Computed values

TiSnPtSe6 in Cm | PET-OMat-S+D3(BJ) (machine-learned potential) | K0 45 GPa